tin diffusion along the Σ11 (113)[1-10] symmetric tilt grain boundary in face-centered cubic rhodium; PBEsol (remark: the same calculation in r2SCAN missed its lab check); migration barrier of the Sn_Rh–V_Rh complex in the [1-10] direction: 1.43 eV; migration barrier of the Sn_Rh–V_Rh complex in the [33-2] direction: 2.26 eV